Simulation summary

Calculations on an O atom (bonded to 1 In, 2 Ga and 1 Zn; 2.65 Å from the defect) at an O vacancy holding two H (charge +2; as one H on metal and a hydroxyl; the missing O was bonded to 3 In and 1 Zn; nearest metals Zn at 1.7 Å, In at 2.2 Å, In at 2.3 Å, In at 2.5 Å and Zn at 3.0 Å) in amorphous InGaZnO4 with r²SCAN (remark: not checked against measurements; a learned potential made the glass; without the cell's charged background, about 0.2 eV higher per unit of positive charge; with the core hole its sign may differ) yield an initial-state O 1s binding-energy shift (relative to its element's mean in the defect-free film) of 0.62 eV and an initial-state O 1s binding-energy shift (relative to the same atom without the defect) of 0.17 eV.